First-principles data

crystal & system & theory & remark & preferred charge state with EF at the top of the valence band of orthorhombic Hf0.5Zr0.5O2 [e] \\
\hline
O vacancy with added N near the interface of orthorhombic Hf0.5Zr0.5O2(100) on amorphous SiO2 & at a depth of 0.7 Å in orthorhombic Hf0.5Zr0.5O2, measured from interface 1 & HISS & one site in one model; shallow levels aren't counted; the defect moves or rebonds away from this site; includes a wider rearrangement of the stack; a more oxidized form may be more stable; its depth differs with its charge & 5 \\